a mean-field microkinetic model on r²SCAN+rVV10//rev-vdW-DF2 (worse than guessing on published processes) gives thermal ALD of Ru on Ru(0001) from Ru(PhEt)(chd), then chd (doses: 10 Pa for 2 s then 100 Pa for 10 s, with 5 s purges, PhEt: ethylbenzene, chd: 1,3-cyclohexadiene) (remark: this model missed its lab check; the model has no sink for the precursor's carbon, so any that stays limits growth; self-limited growth) a net Ru deposition per ALD cycle at 100 °C of 2.2 atoms/nm². a mean-field microkinetic model on RPBE//rev-vdW-DF2 (worse than guessing on published processes) gives thermal ALD of RuSi on Ru/Si-terminated CsCl-type RuSi(110) from Ru(Me-amd)2(CO)2, then SiH3CH3 (doses: 10 Pa for 2 s then 100 Pa for 10 s, with 5 s purges, Me-amd: N,N'-dimethylacetamidinate) (remark: this model missed its lab check; growth from the precursor alone may be false; the model has no sink for the precursor's carbon, so any that stays limits growth; no growth of RuSi, with solid C favoured; that may be false, as this functional puts deposition too far uphill; not yet steady) a net Ru deposition per ALD cycle at 200 °C of 0.00 atoms/nm² and a net Si deposition per ALD cycle at 200 °C of 0.00 atoms/nm².